Simulation summary

According to r²SCAN, a neutral vacant S site (site 5 of 5) in MgZn5S5Se (Pm, no. 6) (24-atom supercell, elemental reference states) has a formation energy of 4.14 eV.
According to mTASK, a neutral vacant Y site in YAlGe (I4/mmm, no. 139) (simulation box of 30 atoms) has a density of states within about 0.4 eV of the Fermi level of 0.306 states/eV per atom.
At the PET-OMat-S+D3(BJ) (machine-learned potential) level, AsSeBr (P2_1/m, no. 11) shows a volume of 26.4 Å³/atom.
According to r²SCAN, the (11-20) surface of ScHf2Zr4 (R-3m) (7.9 Å film) has a density of states within about 0.2 eV of the Fermi level of 0.957 states/eV per atom.
At the r2SCAN+SOC level, a neutral Pt-on-Ag antisite (next to 6 Ag and 6 Pt) in Pt4Ag5 (I4/mmm) (27-atom cell, Ag-rich) (remark: doubtful: it includes the strain energy of another functional's geometry) shows a formation energy of 0.05 eV.
According to r²SCAN, the (101) surface of θ-Al2Cu (I4/mcm) (9.4 Å film) has a work function of 4.63 eV.
According to GGA-PBEsol, As substituting for Sn in TaNbSn4 (I4/mcm) (1 in 16) has a substitution energy of -0.24 eV.
According to r²SCAN, Pt3In8Ga (Pm-3m) has a formation energy of -0.47 eV/atom.
According to r²SCAN, Ta3NbNi4Pt4 (Pmm2, no. 25) (remark: doubtful: it includes the strain energy of another functional's geometry) has an energy of mixing from NbNiPt and TaNiPt in the Pmmn structure of 2.498 meV/atom.
According to HSE, Cd substituting for Zn in Cu2ZnSiSe4 (Pmn21) (25% Cd) has a lattice constant a of 7.841 Å, a lattice constant b of 6.844 Å, a lattice constant c of 6.512 Å, a mean distance from the doped site to its 4 nearest neighbours of 2.645 Å and a change in volume per atom of 1.461 %.
At the GGA-PBEsol level, a neutral vacant Pd site in Co3PdNi3 (R3, no. 146) (simulation box of 28 atoms) shows a density of states within about 0.4 eV of the Fermi level of 1.205 states/eV per atom, a spin polarisation near the Fermi level of -63.96 %, a net spin moment of the cell of 28.92 μB and a largest spin moment on one atom of 1.786 μB.
At the EAM (force field) level, the TaMo10(110) surface (C2/m, no. 12) (4.1-Å-thick slab) shows a surface energy of 2.60 J/m2.